| Compound | Symmetry | Method | Result |
|---|---|---|---|
| As2BaCs3O8 | C2/m, no. 12 | r2SCAN | effective mass of electrons at an angle of 3° to [101] 1.6 m₀; effective mass of electrons along the crystallographic b axis 34 m₀; effective mass of electrons at an angle of 20° to [10−1] 36 m₀ |
| F5GaMg | C222_1, no. 20 | r2SCAN | electron effective mass along [001] 0.56 m₀; effective mass of electrons along the crystallographic b axis 0.56 m₀; me*[100] 0.60 m₀ |
| Sc2Se3 | P-1, no. 2 | r2SCAN | me* (9° from a*) 0.57 m₀; electron effective mass at 3° from the b axis 0.79 m₀; me* (⊥ ab) 30 m₀ |
| LaMo4O16Rb5 | P2/m, no. 10 | r2SCAN | effective mass of electrons along the crystallographic b axis 4.2 m₀; effective mass of electrons at an angle of 4° to the crystallographic a axis 11 m₀; electron effective mass me* at 4° from the (001) normal 50 m₀ |
| MoP2O7 | P21/c | r2SCAN+U | effective mass of electrons at an angle of 10° to [101] 4.7 m₀; effective mass of electrons along the crystallographic b axis 23 m₀ |
| BaCdF7Sc | Cmcm, no. 63 | r2SCAN | me*[100] 0.65 m₀; electron effective mass along [001] 0.68 m₀; effective mass of electrons along the crystallographic b axis 0.91 m₀ |
| Ba4CaO15Zr5 | I-42m, no. 121 | r2SCAN | me* (∥ ab) 0.68 m₀; electron effective mass along [001] 0.81 m₀ |
| C4H10DyN3O12 | P-1, no. 2 | r2SCAN+rVV10 | effective mass of electrons at an angle of 19° to [11−1] 20 m₀ |
| TbErCl6 | C2 | r2SCAN+rVV10 | effective mass of electrons along the crystallographic b axis 1.1 m₀; effective mass of electrons at an angle of 8° to [101] 1.2 m₀; effective mass of electrons at an angle of 13° to [10−1] 2.0 m₀ |
| C26H22N2O10S2 | P-1, no. 2 | r2SCAN+rVV10 | effective mass of electrons at an angle of 6° to the crystallographic a axis 13 m₀; electron effective mass m* along a direction tilted 7° from the reciprocal axis b* 49 m₀ |
| AgNbRb2S4 | Fddd, no. 70 | r2SCAN+rVV10 | me*[100] 2.1 m₀; effective mass of electrons along the crystallographic b axis 3.2 m₀; electron effective mass along [001] 7.4 m₀ |
| Cl5Cs | C2/m, no. 12 | r2SCAN+rVV10 | me* (16° from a*) 0.22 m₀; electron effective mass along a direction 16° from [001] 11 m₀; effective mass of electrons along the crystallographic b axis 14 m₀ |
| Cs2Ni3PdF12 | R-3m | r2SCAN+U | me* (∥ ab) 14 m₀; electron effective mass along [001] 4.2 m₀ |
| CaCeK2Se4 | P2/m, no. 10 | r2SCAN+rVV10 | effective mass of electrons along the crystallographic b axis 12 m₀ |
| CdNaP | Pnma, no. 62 | r2SCAN | electron effective mass along [001] 0.074 m₀; effective mass of electrons along the crystallographic b axis 0.078 m₀; me*[100] 0.10 m₀ |
| Tl2Y2PaSe6 | C2/m | r2SCAN+rVV10 | effective mass of electrons along the crystallographic b axis 2.0 m₀; effective mass of electrons at an angle of 9° to the crystallographic a axis 2.4 m₀; electron effective mass me* at 9° from the (001) normal 10 m₀ |
| O13Sr5V3 | P6_3/m, no. 176 | r2SCAN | electron effective mass along [001] 7.1 m₀ |
| I4InK3 | Cmmm, no. 65 | r2SCAN+rVV10 | electron effective mass along [001] 0.33 m₀; me*[100] 0.82 m₀; effective mass of electrons along the crystallographic b axis 1.1 m₀ |
| C16H16F3NO4 | P-1 | r2SCAN+rVV10 | effective mass of electrons at an angle of 2° to the crystallographic a axis 4.6 m₀; electron effective mass m* along a direction tilted 20° from the reciprocal axis b* 14 m₀; effective mass of electrons at an angle of 16° to [01−1] 28 m₀ |
| N8PuRe2Sr3 | P-3m1, no. 164 | r2SCAN | me* (∥ ab) 10 m₀; electron effective mass along [001] 7.6 m₀ |
| La2HgO2S2 | P42/nmc | r2SCAN | me* (∥ ab) 0.39 m₀; electron effective mass along [001] 0.53 m₀ |
| Co2O4Pa | Imma, no. 74 | r2SCAN+U | me*[100] 3.5 m₀; electron effective mass along [001] 3.7 m₀; effective mass of electrons along the crystallographic b axis 5.5 m₀ |
| H4O4P2Sr | C2/c, no. 15 | r2SCAN+rVV10 | electron effective mass along a direction 4° from [001] 1.3 m₀; effective mass of electrons along the crystallographic b axis 2.1 m₀; me* (4° from a*) 3.4 m₀ |
| NaO4Rb3Ti | P2_1/c, no. 14 | r2SCAN | electron effective mass me* at 17° from the (001) normal 0.55 m₀; effective mass of electrons along the crystallographic b axis 0.56 m₀; effective mass of electrons at an angle of 17° to the crystallographic a axis 0.62 m₀ |